Relaxed structures from a DFT study of interstitial H near the interface of SiO2 on 4H-SiC(1-100)

They can include metastable forms and reference structures, such as a clean host or a free molecule. Learned potentials proposed many of the starting structures, and made any amorphous part.

A periodic cell (C80H5O69Si112, charge -1), relaxed in HSE06:
266
Lattice="12.3112 0 0 0 10.0772 0 -0.1149 0.7693 25.09" pbc="T T T"
Si 7.63 5.164 0.205
Si 4.533 5.279 0.189
C 7.77 7.069 0.211
C 4.612 7.192 0.164
H 3.048 10.033 0.194
Si 1.484 5.296 0.333
C 1.496 7.186 0.255
Si 10.754 5.144 0.373
C 10.749 7.035 0.38
Si 3.033 2.783 1.137
C 9.157 4.536 1.141
C 6.079 4.572 1.06
Si 3.064 7.766 1.149
Si 6.171 7.77 1.069
Si 12.3 2.647 1.177
Si 6.103 2.684 1.152
Si 9.19 2.69 1.244
C -0.004 4.536 1.188
C 3.039 4.679 1.195
Si 9.222 7.756 1.215
Si 12.284 7.763 1.202
C 3.052 9.632 1.215
C 9.203 9.65 1.186
C 12.237 9.64 1.214
C 6.168 9.652 1.162
C 1.535 2.087 2.042
C 4.554 2.1 2.01
Si 1.506 0.192 2.061
Si 4.604 0.199 2.053
Si 7.67 0.174 2.092
Si 10.721 0.183 2.129
C 7.638 2.077 2.075
C 10.75 2.08 2.081
Si 6.111 5.214 2.884
Si 9.189 5.209 2.927
C 3.06 7.143 2.93
C 6.148 7.105 2.857
Si 12.288 5.207 2.961
Si 3.05 5.257 2.96
C 9.219 7.097 2.955
C 12.289 7.106 2.955
Si 1.518 2.704 3.827
Si 4.571 2.711 3.802
Si 7.657 2.707 3.839
Si 10.753 2.708 3.841
C 1.517 4.597 3.848
C 4.584 4.6 3.808
C 7.648 4.596 3.804
C 10.739 4.593 3.819
Si 7.668 7.72 3.807
Si 10.746 7.749 3.85
Si 1.517 7.752 3.833
Si 4.614 7.768 3.794
C 1.504 9.638 3.834
C 7.672 9.571 3.798
C 4.624 9.651 3.827
C 10.714 9.632 3.879
Si 3.067 0.181 4.702
Si 12.268 0.181 4.726
C -0.022 2.081 4.715
C 3.047 2.079 4.704
C 6.102 2.1 4.685
C 9.222 2.105 4.711
Si 6.216 0.205 4.764
Si 9.111 0.205 4.793
H 7.671 0.802 5.607
Si 1.508 5.225 5.621
Si 4.589 5.225 5.584
Si 7.661 5.226 5.59
Si 10.742 5.224 5.597
C 1.514 7.118 5.613
C 4.595 7.113 5.573
C 7.67 7.114 5.594
C 10.755 7.106 5.612
Si 3.046 2.7 6.472
Si 6.129 2.706 6.459
Si 9.21 2.71 6.492
Si 12.277 2.701 6.485
C 3.054 4.592 6.497
C 6.119 4.595 6.468
C 9.21 4.599 6.486
C 12.271 4.592 6.5
Si -0.03 7.742 6.502
Si 3.062 7.741 6.481
Si 6.126 7.732 6.479
Si 9.219 7.732 6.497
C -0.021 9.629 6.502
C 3.041 9.628 6.483
C 6.083 9.584 6.509
C 9.264 9.586 6.535
C 4.588 2.07 7.327
Si 7.673 10.291 7.254
C 1.498 2.077 7.358
C 7.666 2.108 7.374
C 10.755 2.082 7.398
Si 4.582 10.246 7.357
Si 1.508 10.259 7.371
Si 10.761 10.253 7.399
Si 6.125 5.223 8.235
Si 3.056 5.221 8.279
Si 9.208 5.228 8.264
Si 12.26 5.224 8.279
C -0.037 7.117 8.289
C 3.063 7.115 8.271
C 6.145 7.107 8.25
C 9.213 7.112 8.275
Si 1.488 2.694 9.121
Si 4.595 2.7 9.072
Si 7.666 2.714 9.125
C 1.489 4.586 9.147
C 7.657 4.599 9.102
Si 1.514 7.742 9.148
Si 4.625 7.732 9.138
Si 7.677 7.767 9.137
C 4.592 9.614 9.128
C 7.683 9.646 9.11
Si 10.752 2.709 9.18
C 4.608 4.59 9.166
C 10.729 4.602 9.211
Si 10.729 7.749 9.18
C 1.502 9.628 9.156
C 10.764 9.637 9.184
C 3.053 2.044 9.907
C 6.109 2.07 9.954
C 9.199 2.081 10.019
Si 3.061 10.224 10.004
Si 6.143 10.262 9.967
Si 9.206 10.273 10.022
C -0.012 2.096 10.106
Si -0.022 10.268 10.083
Si 7.65 5.243 10.836
Si 1.481 5.234 10.909
C 1.518 7.125 10.929
C 4.666 7.113 10.927
C 7.681 7.14 10.93
Si 4.649 5.219 10.97
Si 10.715 5.257 11.012
C 10.711 7.15 10.991
Si 3.035 2.698 11.597
Si 6.069 2.676 11.697
C 3.033 4.586 11.734
C 6.14 9.682 11.746
Si 9.21 2.687 11.781
C 6.208 4.55 11.846
C 9.118 4.567 11.779
Si 3.111 7.695 11.766
Si -0.031 7.761 11.802
Si 6.178 7.81 11.818
C 3.074 9.567 11.791
C 9.222 9.7 11.826
Si -0.013 2.75 11.914
C -0.047 4.647 11.922
Si 9.172 7.825 11.861
C -0.016 9.625 11.885
C 1.615 2.052 12.645
C 4.515 2.094 12.579
C 7.603 2.124 12.625
Si 4.596 10.281 12.633
C 10.736 2.089 12.707
Si 1.572 10.223 12.68
Si 7.649 10.335 12.651
Si 10.76 10.294 12.777
O 8.694 4.942 13.134
O 3.277 6.922 13.221
O 12.236 7.1 13.305
Si 2.984 5.333 13.432
Si 7.153 4.445 13.5
O 6.385 7.512 13.452
O 8.971 7.573 13.497
Si 0.081 5.505 13.603
H 10.67 2.477 13.731
O 2.12 2.526 13.928
O 7.315 2.836 13.865
H 4.637 9.835 14.041
Si 3.76 2.78 14.106
O 1.561 5.246 14.182
O 1.732 9.728 14.219
O 7.61 9.736 14.172
O 3.993 4.404 14.314
Si 7.657 8.11 14.316
O 10.821 9.84 14.36
O 6.629 5.118 14.839
O 11.395 5.094 14.808
O 4.189 2.091 15.478
O 2.793 7.75 15.744
Si 1.765 9.011 15.657
O 7.658 7.839 15.914
Si 11.188 9.425 15.882
O 0.239 8.541 15.958
Si 11.345 4.688 16.369
Si 6.109 5.165 16.359
O 11.027 3.104 16.458
O 5.079 6.417 16.453
O 9.962 8.689 16.604
O 2.291 10.102 16.748
O 11.515 0.628 16.794
Si 3.992 7.534 16.825
Si 4.201 2.845 16.907
O 5.486 3.794 16.949
O 2.959 3.858 17.11
O 0.456 4.931 17.144
O 10.136 5.451 17.1
O 4.633 9.031 17.083
O 7.432 5.27 17.23
Si 8.508 8.361 17.227
Si 11.701 2.041 17.471
O 0.938 2.428 17.717
Si 3.602 10.155 17.709
Si 1.536 3.928 17.846
O 4.193 1.574 17.918
Si 8.795 5.535 17.999
O 7.784 9.642 17.967
O 3.264 7.118 18.216
O 8.67 7.144 18.322
O 11.04 2.148 18.932
O 8.864 4.37 19.142
O 3.207 9.607 19.183
O 1.809 4.334 19.383
Si 8.012 10.208 19.506
Si 3.341 8.03 19.554
O 9.582 9.798 19.644
O 7.881 1.792 19.784
O 4.816 7.779 20.149
Si 8.544 3.261 20.314
O 11.7 8.184 20.365
Si 11.275 2.179 20.534
O 2.083 7.638 20.458
O 7.002 9.321 20.469
Si 10.668 9.389 20.765
Si 1.206 4.355 20.883
O 0.187 3.108 21.017
O 11.524 0.664 21.053
O 9.896 2.812 21.085
O 0.404 5.761 21.055
Si 0.62 7.368 21.079
Si 6.102 8.075 21.078
O 6.927 6.686 21.252
O 7.774 4.195 21.432
O 2.429 4.157 21.958
O 9.681 8.976 21.963
Si 7.795 5.657 22.175
O 9.235 6.434 22.352
O 5.476 8.351 22.53
O 0.639 7.911 22.584
Si 9.375 7.891 23.088
O 2.937 8.983 23.138
Si 2.739 4.517 23.511
Si 4.475 8.938 23.634
O 7.318 5.473 23.722
Si 1.411 8.8 23.672
O 0.763 10.306 23.706
O 4.978 10.498 23.74
O 4.09 5.424 23.765
O 7.653 0.903 23.877
O 10.499 0.875 23.906
O 1.457 5.431 23.92
O 8.002 8.231 23.923
H 10.691 5.502 24.05
O 10.65 8.112 24.063
Si 11.982 1.039 24.593
Si 6.176 1.117 24.572
Si 9.077 1.207 24.623
O 2.855 3.269 24.576
O -0.088 2.655 24.784
O 5.962 2.724 24.758
O 9.088 2.827 24.829

A periodic cell (C80H5O69Si112, net moment 1 μB), relaxed in HSE06:
266
Lattice="12.3112 0 0 0 10.0772 0 -0.1149 0.7693 25.09" pbc="T T T"
Si 7.629 5.168 0.193
Si 4.531 5.28 0.18
C 7.771 7.073 0.201
C 1.495 7.185 0.248
C 4.611 7.194 0.158
H 3.034 10.027 0.179
Si 1.484 5.295 0.325
Si 10.753 5.146 0.366
C 10.748 7.038 0.374
Si 6.101 2.692 1.145
Si 3.031 2.788 1.129
C 9.156 4.542 1.139
C 6.079 4.575 1.055
Si 3.062 7.763 1.137
Si 6.172 7.77 1.053
Si 12.3 2.65 1.171
Si 9.19 2.698 1.238
C -0.006 4.536 1.186
C 3.039 4.68 1.192
Si 9.22 7.757 1.207
Si 12.286 7.761 1.192
C 3.046 9.631 1.203
C 12.24 9.639 1.207
C 6.173 9.655 1.17
C 9.199 9.653 1.19
Si 4.595 0.208 2.022
C 1.535 2.088 2.039
C 4.555 2.105 2.008
Si 1.504 0.195 2.051
Si 7.672 0.194 2.093
Si 10.728 0.187 2.107
C 7.637 2.088 2.074
C 10.748 2.081 2.082
C 6.155 7.103 2.838
Si 6.115 5.211 2.876
Si 9.185 5.213 2.923
C 3.056 7.139 2.923
Si 12.287 5.202 2.956
Si 3.049 5.253 2.955
C 9.216 7.108 2.955
C 12.29 7.102 2.95
Si 1.517 2.709 3.821
Si 4.573 2.71 3.801
Si 7.656 2.706 3.834
Si 10.746 2.705 3.841
C 1.515 4.598 3.848
C 4.589 4.6 3.809
C 7.648 4.594 3.806
C 10.732 4.592 3.822
Si 1.517 7.748 3.83
Si 7.667 7.735 3.816
Si 10.753 7.732 3.842
Si 4.61 7.753 3.787
C 1.502 9.636 3.828
C 7.689 9.639 3.845
C 4.582 9.658 3.8
C 10.742 9.621 3.861
Si 3.045 0.189 4.703
Si 6.127 0.193 4.711
Si 9.214 0.186 4.74
Si 12.284 0.185 4.727
C 3.046 2.083 4.704
C 6.115 2.087 4.693
C 9.205 2.082 4.722
C 12.286 2.083 4.714
H 6.126 8.376 4.69
Si 1.507 5.227 5.62
Si 4.588 5.22 5.587
Si 7.663 5.219 5.59
Si 10.739 5.225 5.6
C 1.511 7.121 5.612
C 4.583 7.109 5.586
C 7.685 7.105 5.603
C 10.75 7.116 5.614
Si 3.041 2.705 6.474
Si 6.125 2.704 6.461
Si 9.212 2.705 6.494
Si 12.277 2.707 6.486
C 3.051 4.594 6.498
C 6.121 4.591 6.467
C 9.208 4.593 6.485
C 12.269 4.596 6.5
Si -0.03 7.742 6.506
Si 3.054 7.742 6.489
Si 6.135 7.743 6.478
Si 9.215 7.743 6.496
C -0.029 9.63 6.5
C 3.047 9.632 6.481
C 6.133 9.645 6.499
C 9.216 9.633 6.507
C 4.587 2.079 7.327
C 1.496 2.079 7.358
C 7.666 2.082 7.353
C 10.752 2.087 7.397
Si 1.506 10.262 7.377
Si 4.586 10.263 7.359
Si 7.676 10.267 7.376
Si 10.753 10.266 7.398
Si 6.122 5.225 8.234
C 6.145 7.116 8.249
Si 3.053 5.223 8.283
Si 9.21 5.229 8.263
Si 12.261 5.226 8.282
C -0.038 7.119 8.29
C 3.06 7.117 8.274
C 9.213 7.121 8.271
Si 1.486 2.697 9.125
Si 4.593 2.705 9.077
Si 7.664 2.709 9.119
C 1.488 4.588 9.148
C 7.656 4.596 9.094
Si 4.622 7.732 9.143
C 4.595 9.615 9.122
C 7.683 9.634 9.145
Si 10.752 2.713 9.184
C 4.608 4.594 9.166
C 10.727 4.605 9.211
Si 1.512 7.743 9.155
Si 7.676 7.748 9.152
Si 10.731 7.748 9.186
C 1.501 9.629 9.156
C 10.758 9.638 9.176
C 3.052 2.046 9.907
C 6.11 2.07 9.952
C 9.196 2.08 10.016
Si 3.059 10.226 10.007
Si 6.129 10.264 9.989
Si 9.218 10.275 10.045
C -0.015 2.097 10.105
Si -0.023 10.27 10.085
Si 7.648 5.235 10.839
Si 1.48 5.235 10.914
C 1.517 7.125 10.931
C 4.666 7.114 10.928
C 7.681 7.134 10.934
Si 4.648 5.22 10.976
Si 10.715 5.257 11.016
C 10.71 7.151 10.992
Si 3.034 2.699 11.602
Si 6.068 2.676 11.703
C 3.032 4.587 11.735
Si 9.209 2.686 11.786
C 6.207 4.549 11.847
C 9.118 4.565 11.778
Si 3.11 7.696 11.77
Si -0.032 7.761 11.807
Si 6.176 7.806 11.827
C 3.074 9.568 11.789
C 6.139 9.68 11.754
C 9.222 9.698 11.833
Si -0.013 2.752 11.919
C -0.048 4.648 11.924
Si 9.173 7.821 11.87
C -0.019 9.626 11.882
C 1.615 2.052 12.647
C 4.514 2.093 12.58
C 7.603 2.123 12.626
Si 4.592 10.281 12.642
C 10.735 2.088 12.708
Si 1.571 10.223 12.685
Si 7.649 10.334 12.662
Si 10.762 10.294 12.788
O 8.693 4.943 13.131
O 3.279 6.923 13.221
O 12.232 7.1 13.306
Si 2.984 5.334 13.438
Si 7.153 4.446 13.507
O 6.385 7.509 13.454
O 8.97 7.57 13.5
Si 0.078 5.506 13.61
H 10.667 2.478 13.732
O 2.121 2.527 13.926
O 7.314 2.835 13.864
H 4.632 9.831 14.047
Si 3.76 2.78 14.113
O 1.56 5.248 14.181
O 1.732 9.719 14.216
O 7.609 9.731 14.177
O 3.996 4.404 14.312
Si 7.656 8.105 14.326
O 10.823 9.836 14.362
O 6.63 5.119 14.841
O 11.39 5.089 14.807
O 4.193 2.09 15.479
O 2.795 7.747 15.743
Si 1.767 9.007 15.661
O 7.657 7.833 15.919
Si 11.189 9.421 15.889
O 0.241 8.537 15.957
Si 11.344 4.684 16.371
Si 6.11 5.165 16.366
O 11.026 3.1 16.456
O 5.08 6.415 16.451
O 9.96 8.684 16.602
O 2.294 10.101 16.745
O 11.514 0.625 16.796
Si 3.994 7.532 16.827
Si 4.204 2.842 16.912
O 5.49 3.791 16.949
O 2.961 3.856 17.106
O 0.458 4.928 17.138
O 10.137 5.451 17.101
O 4.634 9.029 17.082
O 7.435 5.269 17.232
Si 8.509 8.358 17.233
Si 11.702 2.039 17.471
O 0.939 2.426 17.713
Si 3.603 10.152 17.71
Si 1.537 3.926 17.841
O 4.195 1.571 17.919
Si 8.798 5.534 18.002
O 7.783 9.641 17.964
O 3.268 7.114 18.217
O 8.671 7.142 18.327
O 11.041 2.147 18.932
O 8.867 4.37 19.145
O 3.206 9.604 19.182
O 1.807 4.332 19.379
Si 8.012 10.21 19.501
Si 3.34 8.028 19.554
O 9.582 9.798 19.639
O 7.881 1.792 19.782
O 4.812 7.777 20.159
Si 8.546 3.258 20.312
O 11.697 8.18 20.36
Si 11.275 2.177 20.533
O 2.081 7.635 20.457
O 7.003 9.322 20.467
Si 10.669 9.389 20.756
Si 1.204 4.35 20.876
O 0.188 3.103 21.02
O 11.524 0.661 21.054
O 9.896 2.808 21.087
O 0.403 5.756 21.055
Si 0.617 7.363 21.071
Si 6.105 8.077 21.072
O 6.931 6.689 21.252
O 7.776 4.192 21.432
O 2.429 4.153 21.953
O 9.682 8.978 21.959
Si 7.796 5.654 22.167
O 9.236 6.43 22.357
O 5.488 8.361 22.532
O 0.635 7.906 22.579
Si 9.378 7.891 23.078
O 2.937 8.982 23.132
Si 2.739 4.513 23.5
Si 4.475 8.938 23.623
O 7.315 5.472 23.718
Si 1.409 8.798 23.657
O 0.765 10.306 23.701
O 4.089 5.422 23.763
O 4.971 10.499 23.753
O 7.652 0.902 23.877
O 10.496 0.873 23.91
O 1.457 5.424 23.919
O 8.007 8.239 23.92
H 10.69 5.498 24.046
O 10.651 8.114 24.06
Si 11.984 1.039 24.582
Si 6.177 1.119 24.568
Si 9.074 1.209 24.618
O 2.857 3.268 24.574
O -0.091 2.655 24.784
O 5.964 2.725 24.758
O 9.085 2.828 24.829
